First-principles data

We ran r2SCAN+rVV10 on C10H21NO7Zn in P-1 and found that its closest H–O contact distance is 0.99 Å, its closest H–C contact distance is 1.09 Å, its closest C–O contact distance is 1.25 Å, its closest N–C contact distance is 1.47 Å and its closest Zn–O contact distance is 1.96 Å.

We ran r2SCAN+U on K2Cu(SeO3)2 in C2/m and found that its electric field gradient V_zz at K is 1.23 ×10²¹ V/m², its η of the EFG at K is 0.36, its modulus of the potassium nuclear quadrupole coupling e²Qq/h is 1.80 MHz, its frequency of the uppermost K NQR line is 0.918 MHz, its electric field gradient V_zz at Cu is -15.1 ×10²¹ V/m² and its η of the EFG at Cu is 0.02.

When Na3Ac2(BO3)3 in Amm2 is calculated with r²SCAN, the effective mass of electrons is 0.53 m_e.

We ran r²SCAN on NaH3F4 in R-3c and found that its average net Bader charge per Na atom is 0.92 e, its average net Bader charge per H atom is 0.75 e and its average net Bader charge per F atom is -0.79 e.

We ran r²SCAN on CoCu₄S₄ in I-42m and found that its electronic density of states at the Fermi level N(E_F) is 0.12 per eV per atom.

When Cu₂CeNa₂S₄ in C2/m is calculated with r²SCAN, the closest Cu–S contact distance is 2.30 Å, the closest Ce–S contact distance is 2.73 Å and the closest Na–S contact distance is 2.90 Å.

We ran r²SCAN on LaBiO3 in Pnma and found that its bulk elastic modulus is 93 GPa.

We ran r²SCAN on B82 InNi₂ and found that its density ρ is 9.45 g cm⁻³.

We ran r²SCAN on GaInPb₂S₅ in Cmc2₁ and found that its E_hull is 3 meV per atom, its energy of cohesion is 3.60 eV/atom, its density ρ is 5.95 g cm⁻³ and its spin-orbit-corrected formation energy per atom is -0.698 eV/atom.

When RhEr₂Si₃ in P6₃/mmc is calculated with r²SCAN, the ε_2^inter(3 eV) is 14 and the ε_2^inter(5 eV) is 9.8.

When RuCs₂O₂F₄ in C2/m is calculated with r²SCAN, the E_hull is 0.0 meV per atom, the energy of cohesion is 4.04 eV/atom and the density ρ is 4.70 g cm⁻³.

We ran r²SCAN on Ru-99 Mossbauer data on Ru₄NbSc₃ in I4/mmm and found that its isomer shift at Ru nuclei with respect to a metallic Ru absorber is -0.07 mm/s, its Ru quadrupole coupling constant is 0.01 mm/s, its electric field gradient V_zz at Ru is 0.159 ×10²¹ V/m² and its η of the EFG at Ru is 0.11.